Simulation summary

formula & symmetry & system & theory & remark & formation energy [eV] \\
\hline
In2Ga4PAs5 & Cm & neutral As vacancy (site 5 of 5), 36-atom cell, from the pure elements & DFT (r2SCAN) & - & 3.1 \\
cubic TiRuAl$_2$ & F-43m, No. 216 & neutral antisite Ru on the Al sublattice (next to 4 Al and 4 Ru), 32-atom cell, μ$_i$ = μ$_i$(pure element) & DFT (LDA) & doubtful: it includes the strain energy of another functional's geometry & 2.5 \\
MgSnAt$_4$ & - & neutral vacant Sn site in a sheet, 36-atom cell, μ$_i$ = μ$_i$(pure element) & DFT (r2SCAN) & - & 1.8 \\
trigonal LaY$_2$Ga$_6$ & P-31m, No. 162 & neutral antisite La on the Y sublattice, 27-atom cell, μ$_i$ = μ$_i$(pure element) & hybrid DFT (HSE06) & doubtful: it includes the strain energy of another functional's geometry & -0.1 \\
Ti2Ni3Cu3 & R32 & neutral Ni-on-Ti antisite, 32-atom cell, from the pure elements & DFT (LDA) & doubtful: it includes the strain energy of another functional's geometry & 2.3 \\
monoclinic Sc$_8$AgGa$_2$ & C2/m, No. 12 & neutral vacant Sc site (10-fold site), 33-atom cell, μ$_i$ = μ$_i$(pure element) & PET-MAD-S 1.6 (machine-learned potential) & - & 0.8 \\
trigonal Hf$_4$TiS$_4$Se$_6$ & P3m1, No. 156 & neutral vacant Hf site (site 1 of 4), 45-atom cell, μ$_i$ = μ$_i$(pure element) & mBEEF & doubtful: it includes the strain energy of another functional's geometry & 7.7 \\
tetragonal LaAuN & P4/nmm, No. 129 & neutral vacant N site, 24-atom cell, μ$_i$ = μ$_i$(pure element) & MS0 & doubtful: it includes the strain energy of another functional's geometry & 0.5 \\